Computed values

hexagonal Mn2Ge [No. 194] (spin polarization neglected) was studied in optB88-vdW, where its calculated band gap equals 0.0 eV.
Within PBEsol, trigonal ordered Cr3Sn0.5Si0.5 [No. 147] is found to have a formation enthalpy of -0.1 eV per atom.
monoclinic ordered Ga2SSe1.5Te0.5 [No. 6] was studied in r2SCAN+D3(BJ), where its electronic density of states near the Fermi level (within about 0.2 eV) equals 0.110 states/eV per atom.
Within MACE-MPA-0 (machine-learned potential), InGa6Sb5As2 [R3m] is found to have a Hill shear modulus of 24.70 GPa, a Young's modulus (Voigt–Reuss–Hill average) of 63.48 GPa, an elastic stiffness constant C11 of 88.66 GPa, an elastic stiffness constant C12 of 32.64 GPa, an elastic stiffness constant C13 of 25.91 GPa and an elastic stiffness constant C33 of 96.96 GPa.
rhombohedral C3I3N3 [No. 167] was studied in PET-OMat-S+D3(BJ) (machine-learned potential), where its cell volume per atom equals 21 Å³/atom.
HfTi3Si2C6 [P3m1] was studied in PET-MAD-S 1.6 (machine-learned potential), where its cell volume per atom equals 13 Å³/atom.
MgCuNiIn [F-43m] was studied in r2SCAN-L, where its electronic density of states near the Fermi level (within about 0.2 eV) equals 0.379 states/eV per atom and its mean magnitude of the group velocity on the Fermi surface equals 8.646 10⁵ m/s.
Within PBEsol, rhombohedral Ni4In2Sn [No. 166] is found to have a cell volume per atom of 15 Å³/atom.